DFT results

Q: What does DFT-r2SCAN give for vacancy-assisted Fe migration in TiC in Fm-3m (replacing titanium, with a titanium-site vacancy as its partner)?
A: The q_Bader(Fe) at the transition state is 0.95 e, the transition-state iron magnetic moment is 2.12 μB, the relaxation volume at the saddle point is 7.0 Å3 and the minimum Fe-C distance at the transition state is 1.87 Å.